1. HfPtSe₄ [C2/m, monoclinic], (100) biaxial strain, ε = -2.4%: rev-vdW-DF2 average volume per atom 23 Å^3/atom
2. Pb₂ZrGeO₆ [Amm2, orthorhombic]: SevenNet-l3i5 (machine-learned potential) heat of formation -1.9 eV atom⁻¹
3. Cu3Sn2Sb2 [Cm]: PET-OMat-S (machine-learned potential) shear modulus (VRH average) 16.13 GPa, isotropic Young's modulus in the Voigt–Reuss–Hill (VRH) scheme 44.86 GPa, νH 0.390, longitudinal wave velocity of the polycrystalline aggregate 3.406 km/s, speed of sound (shear waves, polycrystal) 1.446 km/s, elastic-constant Debye temperature TD 177.4 K
4. CdBe5Se6 [P3m1]: HSE06@PBE calculated bandgap energy 2.4 eV
5. Ga4Al4As7Sb [Pm]: DFT (PBEsol) heat of formation -0.3 eV atom⁻¹
6. ordered Ge₀.₂Si₀.₈C [R3m, rhombohedral], (0001) biaxial strain, ε = -1.5%: PET-OMat-S (machine-learned potential) average volume per atom 11 Å^3/atom
7. CdZn3S2Se2 [P3m1], -3.6% biaxial strain in the (0001) plane, other dimensions held: DFT (LDA) conduction-band effective mass 0.09 m_e
8. ordered Zr₀.₅Ti₀.₅N [P-6m2, hexagonal], (0001) biaxial strain, ε = +0.75%: DFT (PBEsol) unit-cell parameter a 3.071 Å, lattice parameter c 5.239 Å, density 6.486 g/cm³, mean nearest-neighbour distance 2.185 Å, shortest Ti nearest-neighbour distance 2.166 Å, first-shell Ti bond distance (max.) 2.166 Å